Li4Eu3Bi4 (Immm); r2SCAN+rVV10; field gradient Vzz (Li): -0.01 ×10²¹ V/m²
ZnGe2Br6 (C2/c); r2SCAN+rVV10; field gradient Vzz (Zn): -0.78 ×10²¹ V/m²; field gradient's asymmetry (Zn): 0.72; quadrupole coupling size (Zn): 2.31 MHz; highest NQR line (Zn): 0.640 MHz; field gradient Vzz (Ge): -5.24 ×10²¹ V/m²; field gradient's asymmetry (Ge): 0.23
Rb4KCd3F12 (Im-3m); DFT-r2SCAN; field gradient Vzz (Rb): 0.61 ×10²¹ V/m²; field gradient's asymmetry (Rb): 0.00; quadrupole coupling size (Rb): 1.98 MHz; highest NQR line (Rb): 0.990 MHz; field gradient Vzz (K): 0.00 ×10²¹ V/m²; field gradient Vzz (Cd): -7.27 ×10²¹ V/m²
CoTi2O2(PO4)2 (P21/c); r2SCAN+U; field gradient Vzz (Co): 9.00 ×10²¹ V/m²; field gradient's asymmetry (Co): 0.90; quadrupole coupling size (Co): 91.4 MHz; highest NQR line (Co): 17.9 MHz; field gradient Vzz (Ti): -5.57 ×10²¹ V/m²; field gradient's asymmetry (Ti): 0.42
Cu3Al (P63/mmc); DFT-r2SCAN; field gradient Vzz (Cu): 1.09 ×10²¹ V/m²; field gradient's asymmetry (Cu): 0.97; quadrupole coupling size (Cu): 5.79 MHz; highest NQR line (Cu): 3.32 MHz; field gradient Vzz (Al): -0.07 ×10²¹ V/m²; field gradient's asymmetry (Al): 0.00
CrAu14In (Amm2); DFT-r2SCAN; field gradient Vzz (Cr): -1.47 ×10²¹ V/m²; field gradient's asymmetry (Cr): 0.90; quadrupole coupling size (Cr): 5.32 MHz; highest NQR line (Cr): 3.00 MHz; field gradient Vzz (In): -4.36 ×10²¹ V/m²; field gradient's asymmetry (In): 0.33
Li2Cu2US4 (C2/m); DFT-r2SCAN; field gradient Vzz (Li): 0.179 ×10²¹ V/m²; field gradient's asymmetry (Li): 0.15; quadrupole coupling size (Li): 0.174 MHz; highest NQR line (Li): 0.087 MHz; field gradient Vzz (Cu): 0.37 ×10²¹ V/m²; field gradient's asymmetry (Cu): 0.97
Rb2IrH7 (C2/c); DFT-r2SCAN; field gradient Vzz (Rb): 3.16 ×10²¹ V/m²; field gradient's asymmetry (Rb): 0.28; quadrupole coupling size (Rb): 10.2 MHz; highest NQR line (Rb): 5.16 MHz
EuCd2Sb2 (P-3m1); r2SCAN+rVV10; field gradient Vzz (Sb): -1.96 ×10²¹ V/m²; field gradient's asymmetry (Sb): 0.00; quadrupole coupling size (Sb): 25.7 MHz; highest NQR line (Sb): 7.72 MHz
W2RuB2 (P4/mnc); DFT-r2SCAN; field gradient Vzz (B): -0.55 ×10²¹ V/m²; field gradient's asymmetry (B): 0.13; quadrupole coupling size (B): 0.540 MHz; highest NQR line (B): 0.271 MHz
KYZnSe3 (Cmcm); r2SCAN+rVV10; field gradient Vzz (K): 0.077 ×10²¹ V/m²; field gradient's asymmetry (K): 0.23; quadrupole coupling size (K): 0.112 MHz; highest NQR line (K): 0.057 MHz; field gradient Vzz (Y): 4.05 ×10²¹ V/m²; field gradient's asymmetry (Y): 0.12
TmCoC (P42/mmc); DFT-r2SCAN; field gradient Vzz (Co): -12.0 ×10²¹ V/m²; field gradient's asymmetry (Co): 0.10; quadrupole coupling size (Co): 122 MHz; highest NQR line (Co): 26.1 MHz; field gradient Vzz (C): -2.65 ×10²¹ V/m²; field gradient's asymmetry (C): 0.06
HfVMn4 (R3m); DFT-r2SCAN; field gradient Vzz (Hf): -5.45 ×10²¹ V/m²; field gradient's asymmetry (Hf): 0.00; quadrupole coupling size (Hf): 444 MHz; highest NQR line (Hf): 95.2 MHz; field gradient Vzz (V): -0.35 ×10²¹ V/m²; field gradient's asymmetry (V): 0.00
Al2CrS4 (Fd-3m); DFT-r2SCAN; field gradient Vzz (Al): -0.30 ×10²¹ V/m²; field gradient's asymmetry (Al): 0.00; quadrupole coupling size (Al): 1.05 MHz; highest NQR line (Al): 0.316 MHz; field gradient Vzz (Cr): 0.00 ×10²¹ V/m²; field gradient Vzz (S): 0.23 ×10²¹ V/m²
LiWO3 (C2/m); r2SCAN+U; field gradient Vzz (Li): 0.075 ×10²¹ V/m²; field gradient's asymmetry (Li): 0.21; quadrupole coupling size (Li): 0.072 MHz; highest NQR line (Li): 0.036 MHz; field gradient Vzz (W): -10.1 ×10²¹ V/m²; field gradient's asymmetry (W): 0.07
Y2NiP (Amm2); DFT-r2SCAN; field gradient Vzz (Ni): 3.80 ×10²¹ V/m²; field gradient's asymmetry (Ni): 0.15; quadrupole coupling size (Ni): 14.9 MHz; highest NQR line (Ni): 7.47 MHz; field gradient Vzz (P): -2.29 ×10²¹ V/m²; field gradient's asymmetry (P): 0.14